First-principles data

## RbLi2ErBr4Cl2 (C2)
r2SCAN+rVV10 results
shear modulus: 8 GPa
Young's modulus: 20 GPa